DFT results

crystal & space group & system & theory & result \\
\hline
orthorhombic Cu$_3$Ga$_4$PdY$_2$ & C222 & Si$_\text{Ga}$ defect (site 3 of 3), 1 in 12 & DFT (r2SCAN) & lattice parameter along the a axis 5.796 Å; unit-cell edge length b 5.807 Å; c 10.12 Å; mean dopant–neighbour distance over the 5 closest atoms 2.377 Å; relative change in volume per atom -0.661 % \\
orthorhombic AlGa$_2$InP$_4$ & Amm2 & S$_\text{P}$ defect (site 6 of 6), 1 in 16 & DFT (r2SCAN) & lattice parameter along the a axis 3.928 Å; unit-cell edge length b 7.974 Å; c 22.16 Å; mean dopant–neighbour distance over the 4 closest atoms 2.476 Å; relative change in volume per atom 0.626 % \\